orthorhombic FePtPdNi (Pmmm) | MACE-MPA-0 (machine-learned potential) | volume 13.7 Å³ per atom
tetragonal BaCuGaP2 (I-4m2), +1% [100] uniaxial strain | r2SCAN+D3(BJ) (remark: doubtful) | density of states within about 0.2 eV of the Fermi level 0.072 states/eV per atom
orthorhombic CoNiSi2 (Pmc21), under biaxial strain of -2.4% in the (001) plane, other dimensions fixed | PBE | calculated band gap 0.00 eV
4H-SiC, under biaxial strain of +2% in the (11-20) plane, other dimensions fixed | r²SCAN | mean electron mass 0.35 electron masses [expt.: unstrained SiC (4H, P63mc): electron mass = 0.36 m_e (conductivity)]
rhombohedral AgAlTe2 (R-3m) | PET-MAD-S 1.6 (machine-learned potential) (remark: without LO-TO splitting) | top optical phonon 279 cm⁻¹
monoclinic ordered Ga0.5In0.5Sb (C2/m) | r²SCAN | calculated band gap 0.00 eV [expt.: Ga0.5In0.5Sb (alloy, F-43m): band gap = 0.43 eV]
trigonal ordered Cd0.5Zn0.5Se (P3m1) | PBEsol | lattice constant a 4.128 Å | lattice constant c 6.839 Å | density 5.523 g/cm³ | mean distance to the nearest neighbour 2.493 Å
tetragonal CaZn3O4 (I-42m), uniaxial ε_[100] = +1%, ε_⊥ = 0 | r²SCAN | mean electron mass 0.28 electron masses
tetragonal ordered Ge0.5Si2.5N4 (I-4), under biaxial strain of +3% in the (001) plane, other dimensions fixed | PBE | mean distance to the nearest neighbour 1.792 Å | shortest distance from N to its first shell of neighbours 1.774 Å | longest distance from N to its first shell of neighbours 1.883 Å
BaCrNiO4 (Pmmn) | PBE+U | energy of formation -2.13 eV per atom
α-PbF2 | r²SCAN | lowest optical phonon at the zone centre (negative if imaginary) 23.90 cm⁻¹ | mean electronic relative permittivity 3.434 | long-wavelength refractive index (mean over directions) 1.853 [expt.: refractive index = 1.847 (at 589 nm, 9-coordinate polymorph); PbF2 (phase not stated): electronic permittivity = 3.08]
orthorhombic CuZnAlSb2 (Pmmm) | PBE+D3(BJ) | density of states at the Fermi level 0.417 states/eV per atom
monoclinic ordered Sc0.5Al0.5N (C2/m), sheared by +4.5% between the [010] and [100] axes | PBEsol | mean electron mass 0.34 electron masses
hexagonal ordered CsCdCl1.5Br1.5 (P-6m2), under biaxial strain of +3% in the (10-10) plane, other dimensions fixed | PET-OMAD-S (machine-learned potential) | energy relative to the unstrained cell 5.645 meV/atom | mean in-plane stress, positive in tension 0.864 GPa
WMo2 (Fmmm) | PET-OMat-S (machine-learned potential) | volume 15.9 Å³ per atom
tetragonal CrN (I4/mmm), biaxially strained by +1.2% in the (001) plane | r²SCAN (remark: doubtful) | density of states within about 0.4 eV of the Fermi level 0.144 states/eV per atom
GeSi3 (P-4m2), -1.5% biaxial strain in the (001) plane | Tersoff (force field) | volume 20.3 Å³ per atom
Zn2Ge2AsP3 (C2), at 1.5 GPa | PBE+D3 (remark: doubtful) | mean electron mass 0.23 electron masses
hexagonal HfVS4 (P-6m2), ferromagnetic configuration | PBE+D3(BJ) | net moment 0.13 μB per atom
wolframite-type ScTaO4 (P2/c), +1.5% [001] uniaxial strain | r²SCAN | energy relative to the unstrained cell 1.783 meV/atom | uniaxial stress, positive in tension 3.485 GPa
TaCu (P4/mmm) | PBE+rVV10L | volume 15.0 Å³ per atom
hexagonal Ir2Si (P63/mmc) | WC | density of states within about 0.2 eV of the Fermi level 0.488 states/eV per atom
rhombohedral SnCdSeTe (R3m) | rVV10 | lowest optical phonon at the zone centre (negative if imaginary) 45.95 cm⁻¹
tetragonal HfSiS (P4/nmm) | PBE (remark: without LO-TO splitting) | top optical phonon 350 cm⁻¹